DFT results

Hf2TiGeC4 (P3m1), on the lattice of Hf2TiSiC4; optB88-vdW; theoretical minimum direct band gap: 1.069 eV
hexagonal CdSe, +1.6% biaxial strain in the (11-20) plane; WC; theoretical minimum direct band gap: 0.325 eV [measured: unstrained CdSe (hexagonal, P63mc): band gap = 1.74 eV]
BeZn3Te4 (R3m), +2.25% shear strain between [1-100] and [0001]; HISS+SOC; theoretical minimum direct band gap: 2.643 eV
LiC2S2 (C2/m); vdW-DF3-opt1; theoretical minimum direct band gap: 1.172 eV
ScCd3AlO6 (R3m), at 4 GPa; HSE06; theoretical minimum direct band gap: 2.248 eV
MgCdSSe (P3m1), at 6 GPa; WC; theoretical minimum direct band gap: 1.837 eV
CsRb3Cl8 (Cm), on the lattice of CsRb3Br8; r2SCAN; theoretical minimum direct band gap: 2.525 eV
CsKBrI (R3m), +2% uniaxial strain along [0001], other dimensions held; SCAN+rVV10; theoretical minimum direct band gap: 4.217 eV